At the HSE03 level, an intermetallic Sc₅RuPd₄(110) slab [P4/mmm, tetragonal] (9.1 Å thick film) (remark: doubtful: it includes the strain energy of another functional's geometry) shows a surface energy of 1.44 J m-2.
According to DFT (r2SCAN), an intermetallic YNiSn(101̄0) slab [P6̄2m, hexagonal] (6.2 Å thick film) has a surface energy of 1.47 J m-2.
At the DFT-PBEsol level, an intermetallic YPt₂Cu(100) slab [I4/mmm, tetragonal] (10.2 Å thick film) shows a surface energy of 1.73 J m-2.
According to DFT-PBEsol, the (001) surface of Ni2GeSi [P21/m] (11.3 Å film) has a surface energy of 1.65 J m-2.
According to DFT (r2SCAN), a S2 Sc2 Te1(010) slab [Immm, orthorhombic] (5.1 Å thick film) has a surface energy of 0.36 J m-2.
According to PET-OMat-S (machine-learned potential), the (001) surface of LaAu4 [I4/mmm] (7.2 Å film) has a surface energy of 0.70 J m-2.
At the MACE-MPA-0 (machine-learned potential) level, an intermetallic CaRhIrSn₂(100) slab [P4/nmm, tetragonal] (6.6 Å thick film) shows a surface energy of 0.89 J m-2.
According to DFT (r2SCAN), an ordered CdS₀.₂Se₀.₂Te₀.₆(112̄0) slab [R3m, rhombohedral] (8.9 Å thick film) has a surface energy of 0.25 J m-2.
At the HISS level, a Hg2 Si1 Te4(101) slab [I4̄2m, tetragonal] (11.1 Å thick film) (remark: doubtful: it includes the strain energy of another functional's geometry) shows a surface energy of 0.14 J m-2.
According to PET-OMat-S (machine-learned potential), an intermetallic CrRu₃(100) slab [Imm2, orthorhombic] (5.3 Å thick film) has a surface energy of 2.93 J m-2.
At the mBEEF level, an intermetallic RuIr₅(110) slab [P4/mmm, tetragonal] (7.6 Å thick film) (remark: doubtful: it includes the strain energy of another functional's geometry) shows a surface energy of 3.28 J m-2.
At the DFT (r2SCAN) level, an intermetallic HfPtPd₂(100) slab [I4/mmm, tetragonal] (4.0 Å thick film) shows a surface energy of 2.06 J m-2.